Relaxed structures from a DFT study of the etch step *WBr4 + *Br → WBr5(g) (the W is an adatom, and takes Br from the terrace) on W(110) with 3.5 Br per nm² on its terrace

They can include metastable forms and reference structures, such as a clean host or a free molecule. Learned potentials proposed many of the starting structures, and made any amorphous part.

A slab (Br8W65), relaxed in r2SCAN+rVV10 with the first 32 atoms held:
73
Lattice="10.9511 0 0 -3.6504 10.3248 0 0 0 22.5" pbc="T T F"
W 0.913 1.291 6
W 3.65 1.291 6
W 6.388 1.291 6
W 9.126 1.291 6
W 0 3.872 6
W 2.738 3.872 6
W 5.475 3.872 6
W 8.213 3.872 6
W -0.913 6.453 6
W 1.825 6.453 6
W 4.563 6.453 6
W 7.301 6.453 6
W -1.825 9.034 6
W 0.913 9.034 6
W 3.65 9.034 6
W 6.388 9.034 6
W 0 0 8.235
W 2.738 0 8.235
W 5.476 0 8.235
W 8.213 0 8.235
W -0.913 2.581 8.235
W 1.825 2.581 8.235
W 4.563 2.581 8.235
W 7.301 2.581 8.235
W -1.825 5.162 8.235
W 0.913 5.162 8.235
W 3.65 5.162 8.235
W 6.388 5.162 8.235
W -2.738 7.744 8.235
W 0 7.744 8.235
W 2.738 7.744 8.235
W 5.475 7.744 8.235
W -0.011 3.852 10.437
W 3.653 9.037 10.439
W 0.919 1.282 10.477
W 3.65 1.287 10.477
W 6.385 1.292 10.468
W 9.122 1.294 10.474
W 2.728 3.887 10.476
W 5.467 3.875 10.474
W 8.215 3.88 10.463
W -0.909 6.447 10.486
W 7.306 6.448 10.486
W 1.824 6.458 10.477
W 4.551 6.462 10.504
W -1.808 9.028 10.461
W 0.922 9.027 10.488
W 6.4 9.027 10.482
W 5.516 0.052 12.625
W 1.833 2.55 12.639
W 4.54 2.624 12.621
W 7.268 2.619 12.645
W 10.004 2.551 12.626
W 0.891 5.103 12.645
W -2.715 7.718 12.649
W -3.617 10.277 12.63
W 4.593 10.32 12.588
W 2.757 0.002 12.672
W 3.62 5.147 12.73
W 9.136 5.125 12.663
W 6.408 5.174 12.651
W -0.019 7.773 12.708
W 2.758 7.796 12.739
W 5.458 7.768 12.652
W 1.659 6.44 14.735
Br 9.636 0.826 14.75
Br 5.828 1.75 14.781
Br 6.791 6.851 14.774
Br 2.205 1.275 14.951
Br -0.425 4.685 15.006
Br 3.525 4.848 15.414
Br -0.198 8.037 15.382
Br 3.336 8.283 15.36

A slab (Br8W65), relaxed in r2SCAN+rVV10 with the first 32 atoms held:
73
Lattice="10.9511 0 0 -3.6504 10.3248 0 0 0 22.5" pbc="T T F"
W 0.913 1.291 6
W 3.65 1.291 6
W 6.388 1.291 6
W 9.126 1.291 6
W 0 3.872 6
W 2.738 3.872 6
W 5.475 3.872 6
W 8.213 3.872 6
W -0.913 6.453 6
W 1.825 6.453 6
W 4.563 6.453 6
W 7.301 6.453 6
W -1.825 9.034 6
W 0.913 9.034 6
W 3.65 9.034 6
W 6.388 9.034 6
W 0 0 8.235
W 2.738 0 8.235
W 5.476 0 8.235
W 8.213 0 8.235
W -0.913 2.581 8.235
W 1.825 2.581 8.235
W 4.563 2.581 8.235
W 7.301 2.581 8.235
W -1.825 5.162 8.235
W 0.913 5.162 8.235
W 3.65 5.162 8.235
W 6.388 5.162 8.235
W -2.738 7.744 8.235
W 0 7.744 8.235
W 2.738 7.744 8.235
W 5.475 7.744 8.235
W 3.648 1.291 10.444
W 7.314 6.481 10.418
W 0.911 1.296 10.474
W 6.382 1.298 10.513
W 9.11 1.285 10.494
W 0.006 3.867 10.472
W 2.748 3.86 10.5
W 5.469 3.866 10.471
W 8.205 3.872 10.466
W 1.83 6.447 10.462
W -0.909 6.456 10.473
W 4.559 6.455 10.477
W -1.829 9.046 10.485
W 0.916 9.025 10.484
W 3.641 9.037 10.484
W 6.384 9.042 10.484
W 2.702 0.015 12.611
W 5.441 0.009 12.626
W 1.845 2.517 12.647
W -0.937 2.655 12.627
W -1.823 5.173 12.583
W 0.886 5.179 12.65
W 6.426 5.202 12.614
W 0.03 7.666 12.635
W 5.46 7.753 12.601
W 8.221 -0.001 12.744
W 10.925 0 12.656
W 7.332 2.648 12.737
W 3.637 5.195 12.7
W 2.767 7.733 12.668
W 8.199 7.722 12.684
W 4.543 2.565 12.767
W 5.453 4.092 14.727
Br -1.163 8.68 14.74
Br 0.57 3.446 14.755
Br 2.718 9.304 14.844
Br 6.537 6.758 14.871
Br 9.808 0.115 14.992
Br 4.215 1.973 15.421
Br 7.583 2.914 15.429
Br 3.446 5.457 15.399

A slab (Br8W65), relaxed in r2SCAN+rVV10 with the first 32 atoms held:
73
Lattice="10.9511 0 0 -3.6504 10.3248 0 0 0 25" pbc="T T F"
W 0.913 1.291 6
W 3.65 1.291 6
W 6.388 1.291 6
W 9.126 1.291 6
W 0 3.872 6
W 2.738 3.872 6
W 5.475 3.872 6
W 8.213 3.872 6
W -0.913 6.453 6
W 1.825 6.453 6
W 4.563 6.453 6
W 7.301 6.453 6
W -1.825 9.034 6
W 0.913 9.034 6
W 3.65 9.034 6
W 6.388 9.034 6
W 0 0 8.235
W 2.738 0 8.235
W 5.476 0 8.235
W 8.213 0 8.235
W -0.913 2.581 8.235
W 1.825 2.581 8.235
W 4.563 2.581 8.235
W 7.301 2.581 8.235
W -1.825 5.162 8.235
W 0.913 5.162 8.235
W 3.65 5.162 8.235
W 6.388 5.162 8.235
W -2.738 7.744 8.235
W 0 7.744 8.235
W 2.738 7.744 8.235
W 5.475 7.744 8.235
W -0.002 3.869 10.439
W 3.665 9.051 10.438
W 0.923 1.281 10.481
W 3.656 1.288 10.488
W 6.381 1.287 10.463
W 9.122 1.293 10.474
W 2.725 3.88 10.504
W 5.47 3.879 10.475
W 8.211 3.874 10.468
W -0.902 6.447 10.488
W 1.82 6.452 10.476
W 4.545 6.456 10.476
W 7.305 6.455 10.477
W -1.813 9.02 10.461
W 0.919 9.033 10.485
W 6.398 9.031 10.477
W 8.231 0.043 12.627
W -0.899 2.552 12.588
W 7.254 2.597 12.645
W 9.091 5.107 12.625
W 6.341 5.171 12.621
W 5.507 7.745 12.638
W 2.788 7.784 12.646
W -3.595 10.308 12.63
W -0.883 10.312 12.649
W 5.514 0.003 12.664
W 1.796 2.59 12.652
W 4.559 2.558 12.652
W 0.87 5.126 12.739
W 3.654 5.198 12.732
W 8.217 7.725 12.673
W -0.033 7.752 12.708
W 1.777 6.621 14.735
Br 9.738 0.963 14.751
Br 3.102 1.64 14.774
Br 7.593 4.245 14.781
Br 6.827 7.818 14.952
Br 2.736 9.169 15.006
Br 0.597 4.425 15.357
Br 3.898 5.389 15.417
Br -0.35 7.837 15.38

A slab (Br3W64), relaxed in r2SCAN+rVV10 with the first 32 atoms held:
67
Lattice="10.9511 0 0 -3.6504 10.3248 0 0 0 25" pbc="T T F"
W 0.913 1.291 6
W 3.65 1.291 6
W 6.388 1.291 6
W 9.126 1.291 6
W 0 3.872 6
W 2.738 3.872 6
W 5.475 3.872 6
W 8.213 3.872 6
W -0.913 6.453 6
W 1.825 6.453 6
W 4.563 6.453 6
W 7.301 6.453 6
W -1.825 9.034 6
W 0.913 9.034 6
W 3.65 9.034 6
W 6.388 9.034 6
W 0 0 8.235
W 2.738 0 8.235
W 5.476 0 8.235
W 8.213 0 8.235
W -0.913 2.581 8.235
W 1.825 2.581 8.235
W 4.563 2.581 8.235
W 7.301 2.581 8.235
W -1.825 5.162 8.235
W 0.913 5.162 8.235
W 3.65 5.162 8.235
W 6.388 5.162 8.235
W -2.738 7.744 8.235
W 0 7.744 8.235
W 2.738 7.744 8.235
W 5.475 7.744 8.235
W 0.907 1.306 10.471
W 3.641 1.281 10.454
W 6.391 1.297 10.494
W 9.121 1.297 10.495
W 0.009 3.878 10.458
W 2.745 3.869 10.487
W 5.483 3.866 10.487
W 8.212 3.868 10.488
W 1.831 6.447 10.479
W 4.558 6.444 10.475
W -0.914 6.457 10.476
W 7.302 6.471 10.464
W -1.835 9.037 10.486
W 0.911 9.028 10.47
W 3.651 9.019 10.461
W 6.383 9.038 10.496
W 2.752 0.006 12.627
W 1.812 2.574 12.63
W -1.821 5.17 12.616
W 0.913 5.154 12.632
W 6.408 5.181 12.625
W 0.002 7.754 12.64
W 2.758 7.756 12.635
W 1.812 10.31 12.625
W 8.151 0.004 12.66
W 4.526 2.542 12.656
W -0.902 2.582 12.666
W 7.284 2.595 12.724
W 3.613 5.194 12.651
W -2.683 7.71 12.671
W 5.455 7.766 12.667
W -3.605 10.316 12.672
Br 5.703 3.708 14.748
Br 8.694 1.593 14.783
Br 6.972 8.614 14.77

A slab (Br8W65), relaxed in r2SCAN+rVV10 with the first 32 atoms held:
73
Lattice="10.9511 0 0 -3.6504 10.3248 0 0 0 22.5" pbc="T T F"
W 0.913 1.291 6
W 3.65 1.291 6
W 6.388 1.291 6
W 9.126 1.291 6
W 0 3.872 6
W 2.738 3.872 6
W 5.475 3.872 6
W 8.213 3.872 6
W -0.913 6.453 6
W 1.825 6.453 6
W 4.563 6.453 6
W 7.301 6.453 6
W -1.825 9.034 6
W 0.913 9.034 6
W 3.65 9.034 6
W 6.388 9.034 6
W 0 0 8.235
W 2.738 0 8.235
W 5.476 0 8.235
W 8.213 0 8.235
W -0.913 2.581 8.235
W 1.825 2.581 8.235
W 4.563 2.581 8.235
W 7.301 2.581 8.235
W -1.825 5.162 8.235
W 0.913 5.162 8.235
W 3.65 5.162 8.235
W 6.388 5.162 8.235
W -2.738 7.744 8.235
W 0 7.744 8.235
W 2.738 7.744 8.235
W 5.475 7.744 8.235
W -0.002 3.869 10.439
W 3.666 9.051 10.438
W 0.923 1.281 10.482
W 3.657 1.288 10.487
W 6.382 1.287 10.463
W 9.122 1.293 10.474
W 2.725 3.88 10.503
W 5.47 3.878 10.475
W 8.211 3.874 10.468
W -0.902 6.447 10.488
W 1.82 6.452 10.476
W 4.545 6.457 10.476
W 7.304 6.455 10.477
W -1.813 9.02 10.461
W 0.92 9.032 10.486
W 6.398 9.031 10.477
W 8.231 0.043 12.626
W -0.899 2.554 12.589
W 7.254 2.599 12.645
W 9.09 5.107 12.625
W 6.34 5.17 12.621
W 5.508 7.746 12.639
W 2.788 7.783 12.645
W -3.594 10.309 12.63
W -0.881 10.312 12.649
W 5.514 0.003 12.664
W 1.797 2.59 12.651
W 4.559 2.558 12.651
W 0.869 5.126 12.739
W 3.654 5.196 12.731
W 8.217 7.725 12.673
W -0.034 7.752 12.707
W 1.781 6.616 14.735
Br 9.734 0.964 14.75
Br 3.104 1.641 14.774
Br 7.592 4.244 14.781
Br 6.831 7.819 14.951
Br 2.742 9.165 15.006
Br 0.599 4.423 15.361
Br 3.903 5.384 15.415
Br -0.344 7.835 15.381

A slab (Br3W64), relaxed in r2SCAN+rVV10 with the first 32 atoms held:
67
Lattice="10.9511 0 0 -3.6504 10.3248 0 0 0 22.5" pbc="T T F"
W 0.913 1.291 6
W 3.65 1.291 6
W 6.388 1.291 6
W 9.126 1.291 6
W 0 3.872 6
W 2.738 3.872 6
W 5.475 3.872 6
W 8.213 3.872 6
W -0.913 6.453 6
W 1.825 6.453 6
W 4.563 6.453 6
W 7.301 6.453 6
W -1.825 9.034 6
W 0.913 9.034 6
W 3.65 9.034 6
W 6.388 9.034 6
W 0 0 8.235
W 2.738 0 8.235
W 5.476 0 8.235
W 8.213 0 8.235
W -0.913 2.581 8.235
W 1.825 2.581 8.235
W 4.563 2.581 8.235
W 7.301 2.581 8.235
W -1.825 5.162 8.235
W 0.913 5.162 8.235
W 3.65 5.162 8.235
W 6.388 5.162 8.235
W -2.738 7.744 8.235
W 0 7.744 8.235
W 2.738 7.744 8.235
W 5.475 7.744 8.235
W 0.908 1.295 10.481
W 3.652 1.29 10.471
W 6.39 1.271 10.465
W 9.12 1.29 10.481
W -0.002 3.891 10.465
W 2.737 3.872 10.472
W 5.48 3.868 10.481
W 8.219 3.872 10.481
W 4.558 6.448 10.472
W -0.915 6.468 10.473
W 1.823 6.456 10.474
W 7.301 6.458 10.496
W -1.82 9.039 10.472
W 0.915 9.031 10.474
W 3.653 9.019 10.474
W 6.388 9.03 10.496
W 0.064 0.004 12.643
W 2.756 0.009 12.631
W 5.493 0.007 12.629
W 1.845 2.591 12.63
W 4.544 2.572 12.63
W 0.895 5.155 12.629
W 3.632 5.153 12.631
W 6.324 5.158 12.643
W -0.01 7.746 12.632
W 2.748 7.741 12.632
W 8.199 0.029 12.666
W -0.878 2.58 12.655
W 7.267 2.583 12.655
W -1.811 5.134 12.665
W -2.711 7.742 12.69
W 5.449 7.745 12.691
Br 9.699 0.928 14.75
Br 7.641 4.235 14.75
Br 6.846 7.741 14.939

A slab (Br8W65), relaxed in r2SCAN+rVV10 with the first 32 atoms held:
73
Lattice="10.9511 0 0 -3.6504 10.3248 0 0 0 25" pbc="T T F"
W 0.913 1.291 6
W 3.65 1.291 6
W 6.388 1.291 6
W 9.126 1.291 6
W 0 3.872 6
W 2.738 3.872 6
W 5.475 3.872 6
W 8.213 3.872 6
W -0.913 6.453 6
W 1.825 6.453 6
W 4.563 6.453 6
W 7.301 6.453 6
W -1.825 9.034 6
W 0.913 9.034 6
W 3.65 9.034 6
W 6.388 9.034 6
W 0 0 8.235
W 2.738 0 8.235
W 5.476 0 8.235
W 8.213 0 8.235
W -0.913 2.581 8.235
W 1.825 2.581 8.235
W 4.563 2.581 8.235
W 7.301 2.581 8.235
W -1.825 5.162 8.235
W 0.913 5.162 8.235
W 3.65 5.162 8.235
W 6.388 5.162 8.235
W -2.738 7.744 8.235
W 0 7.744 8.235
W 2.738 7.744 8.235
W 5.475 7.744 8.235
W 3.642 1.276 10.434
W 7.312 6.466 10.434
W 0.896 1.288 10.477
W 6.38 1.298 10.495
W 9.109 1.302 10.488
W 0.004 3.864 10.496
W 2.724 3.859 10.472
W 5.482 3.868 10.462
W 8.204 3.876 10.495
W -0.892 6.444 10.479
W 1.836 6.445 10.463
W 4.57 6.47 10.473
W -1.824 9.034 10.48
W 0.929 9.017 10.479
W 3.659 9.033 10.496
W 6.385 9.051 10.477
W 10.89 0.043 12.632
W 3.688 5.135 12.593
W -1.836 5.2 12.623
W 0.05 7.708 12.636
W -2.706 7.75 12.62
W -0.909 10.292 12.62
W 1.786 10.322 12.624
W 1.828 2.535 12.655
W 4.53 2.531 12.668
W -0.892 2.581 12.675
W 0.934 5.169 12.72
W 6.425 5.209 12.666
W 2.738 7.721 12.722
W 5.521 7.758 12.656
W 4.57 10.305 12.673
W 7.223 2.637 12.774
W 5.099 4.141 14.77
Br -0.663 4.311 14.778
Br -1.241 8.622 14.755
Br 3.018 9.514 14.778
Br 2.766 5.791 14.914
Br 3.186 2.291 15.028
Br 6.207 6.561 15.026
Br 7.161 2.681 15.376
Br 4.854 4.313 17.319

A slab (Br8W65), relaxed in r2SCAN+rVV10 with the first 32 atoms held:
73
Lattice="10.9511 0 0 -3.6504 10.3248 0 0 0 25" pbc="T T F"
W 0.913 1.291 6
W 3.65 1.291 6
W 6.388 1.291 6
W 9.126 1.291 6
W 0 3.872 6
W 2.738 3.872 6
W 5.475 3.872 6
W 8.213 3.872 6
W -0.913 6.453 6
W 1.825 6.453 6
W 4.563 6.453 6
W 7.301 6.453 6
W -1.825 9.034 6
W 0.913 9.034 6
W 3.65 9.034 6
W 6.388 9.034 6
W 0 0 8.235
W 2.738 0 8.235
W 5.476 0 8.235
W 8.213 0 8.235
W -0.913 2.581 8.235
W 1.825 2.581 8.235
W 4.563 2.581 8.235
W 7.301 2.581 8.235
W -1.825 5.162 8.235
W 0.913 5.162 8.235
W 3.65 5.162 8.235
W 6.388 5.162 8.235
W -2.738 7.744 8.235
W 0 7.744 8.235
W 2.738 7.744 8.235
W 5.475 7.744 8.235
W 0.903 1.284 10.457
W 3.675 1.287 10.485
W 6.397 1.296 10.487
W 9.124 1.295 10.459
W -0.002 3.869 10.47
W 2.737 3.851 10.463
W 5.461 3.872 10.507
W 8.206 3.89 10.471
W -0.928 6.442 10.455
W 1.841 6.442 10.473
W 4.572 6.449 10.477
W 7.291 6.461 10.476
W -1.822 9.027 10.466
W 0.913 9.024 10.461
W 3.65 9.047 10.492
W 6.393 9.061 10.452
W -0.017 0.073 12.617
W -0.884 2.592 12.646
W 1.843 2.554 12.613
W 7.323 2.574 12.605
W 0.866 5.154 12.617
W 9.083 5.217 12.65
W 0.027 7.723 12.613
W -2.67 7.753 12.643
W -0.942 10.304 12.626
W 4.567 2.529 12.703
W 3.616 5.144 12.743
W 2.786 7.655 12.68
W 5.519 7.792 12.656
W 1.777 10.254 12.717
W 4.582 10.31 12.687
W 6.379 5.204 12.763
Br 6.143 1.569 14.741
W 4.664 6.477 14.687
Br 1.367 8.517 14.748
Br 3.102 3.355 14.783
Br -0.611 4.291 14.774
Br -2.411 9.472 14.757
Br 4.928 9.103 15.102
Br 6.601 5.034 15.424
Br 3.517 6.379 16.914

A slab (Br8W65), relaxed in r2SCAN+rVV10 with the first 32 atoms held:
73
Lattice="10.9511 0 0 -3.6504 10.3248 0 0 0 25" pbc="T T F"
W 0.913 1.291 6
W 3.65 1.291 6
W 6.388 1.291 6
W 9.126 1.291 6
W 0 3.872 6
W 2.738 3.872 6
W 5.475 3.872 6
W 8.213 3.872 6
W -0.913 6.453 6
W 1.825 6.453 6
W 4.563 6.453 6
W 7.301 6.453 6
W -1.825 9.034 6
W 0.913 9.034 6
W 3.65 9.034 6
W 6.388 9.034 6
W 0 0 8.235
W 2.738 0 8.235
W 5.476 0 8.235
W 8.213 0 8.235
W -0.913 2.581 8.235
W 1.825 2.581 8.235
W 4.563 2.581 8.235
W 7.301 2.581 8.235
W -1.825 5.162 8.235
W 0.913 5.162 8.235
W 3.65 5.162 8.235
W 6.388 5.162 8.235
W -2.738 7.744 8.235
W 0 7.744 8.235
W 2.738 7.744 8.235
W 5.475 7.744 8.235
W 0.897 1.27 10.442
W 0.911 9.051 10.448
W 3.65 1.295 10.482
W 6.369 1.298 10.491
W 9.113 1.287 10.466
W -0.016 3.869 10.479
W 2.746 3.865 10.478
W 5.472 3.874 10.503
W 8.211 3.861 10.498
W 7.312 6.435 10.474
W -0.906 6.454 10.466
W 1.835 6.454 10.481
W 4.58 6.463 10.454
W -1.809 9.028 10.472
W 3.649 9.041 10.471
W 6.405 9.03 10.453
W 10.909 -0.001 12.607
W 1.787 2.518 12.644
W 6.396 5.173 12.631
W 0.043 7.719 12.636
W 5.5 7.726 12.634
W 2.705 7.798 12.602
W 8.183 7.764 12.635
W -0.874 10.26 12.649
W 4.63 10.297 12.607
W 5.445 0.024 12.668
W -0.885 2.576 12.665
W 7.309 2.57 12.699
W 0.986 5.126 12.67
W -1.774 5.203 12.721
W 3.666 5.188 12.746
W 4.485 2.623 12.787
W 2.619 3.818 14.691
Br 7.097 0.542 14.804
Br 7.598 4.325 14.771
Br -0.254 6.194 14.758
Br 4.077 7.131 14.759
Br -2.409 9.432 14.752
Br 0.185 2.638 15.108
Br 4.575 2.48 15.452
Br 2.302 4.812 16.966
